Calculated properties

Compound	Symmetry	Theory	Result
TiVMoGa	#216	r²SCAN	Ti 3d projected DOS at the Fermi level (states/eV per Ti atom) 0.73; V 3d projected DOS at the Fermi level (states/eV per V atom) 0.50; Mo 4d projected DOS at the Fermi level (states/eV per Mo atom) 0.23; Ga 4s projected DOS at the Fermi level (states/eV per Ga atom) 0.036; Ga 4p projected DOS at the Fermi level (states/eV per Ga atom) 0.060
C16H16N2O10Zn	P1	r²SCAN+rVV10	EFG Vzz (Zn) -1.72 ×10²¹ V/m²; Zn quadrupolar asymmetry parameter ηQ 0.35; Zn quadrupolar coupling magnitude 5.07 MHz; highest Zn NQR frequency 1.49 MHz